First-principles data

crystal & space group & case & theory & result & expt. \\
\hline
CsK3Ag4O4 & Imm2 & - & MACE-MPA-0 (machine-learned potential) & volume per atom 24.8 Å³ per atom & - \\
wurtzite magnesium monoxide & - & (11-20) face, t_film = 8.3 Å & HSE06@PBE & CBM depth below vacuum 2.27 eV & MgO (Fm-3m): electron affinity = 0.85 eV \\
IrBi2 & P21/c & (010) face, t_film = 13.6 Å & PET-OMat-S (machine-learned potential) & surface energy 0.63 J/m² & - \\
disilver carbonate & P21/m & (001) face, t_film = 10.0 Å & DFT-PBE & mean NN distance 1.581 Å; film thickness t from the outermost nuclear positions 8.966 Å; shortest interatomic distance d_min 1.284 Å & - \\